Simulation summary

Q: What does DFT-PBE give for HfTiV2O8 [Cmm2] (+1.2% uniaxial strain along [100])?
A: The total magnetic moment per atom is 0.17 Bohr magnetons per atom.

Q: What does revPBE give for FeCu3 [P4/mmm]?
A: The mean density of states in a window of roughly ±0.4 eV centred on EF is 0.954 states/eV per atom and the largest local magnetic moment (spin contribution) is 2.764 μ_B.

Q: What does DFT-PBEsol give for In3GaS6 [R3] (+1.5% biaxial strain in the (0001) plane) (remark: doubtful: the gap is so narrow that the bands may be inverted)?
A: The electron effective mass is 0.06 m₀.

Q: What does DFT-PBEsol give for Mg2CuZnO4 [P4/mmm]?
A: The mean density of states in a window of roughly ±0.2 eV centred on EF is 0.175 states/eV per atom.